Computed values

Formula; Case; Method; Remark; Result
reaction of H₃O⁺(aq) with the GaAs model cluster Ga(OH)₂(H₂O)-AsH₂ that hydrolyzes the Ga–As bond; 1 further explicit water, etchant at 1 mol/L, hydrolysis; r2SCAN-D4/SMD//B3LYP-D4; "this method missed its lab check; includes the metal's uptake of water; the metal may hold too few waters; with so few waters the separated reactants lie too high, so the etchant seems too reactive"; "reactant-complex free energy at 25 °C, referenced to the free reactants -23.0 kJ mol⁻¹; Gibbs free energy change from the isolated reactants to the first transition state, which involves hydrogen transfer, at 25 °C 38.0 kJ mol⁻¹; G(intermediate) − G(separated reactants) at 25 °C (bond intact, no new metal-bound group other than water) -0.8 kJ mol⁻¹; Gibbs free energy change from the separated reactants to the product complex at 25 °C 6.5 kJ mol⁻¹"
reaction of NH₃(aq) with the low-k SiOCH model cluster Si(CH₃)(OH)₂-OSiH₃ that cleaves the Si–O bond; 3 further explicit waters, etchant at 1 mol/L, associative path; ωB97M-V/SMD//B3LYP-D4; this method missed its lab check; "reactant-complex free energy at 25 °C, referenced to the free reactants 29.2 kJ mol⁻¹; first transition-state free energy referenced to the reactants at infinite separation (silicon–nitrogen bond formation, 25 °C) 57.0 kJ mol⁻¹; ΔG of the adduct intermediate with respect to the separate reactants at 25 °C 56.6 kJ mol⁻¹; free energy of the second transition state (Si–O bond breaking) relative to the isolated reactants at 25 °C 112.1 kJ mol⁻¹; Gibbs free energy change from the separated reactants to the product complex at 25 °C 85.2 kJ mol⁻¹"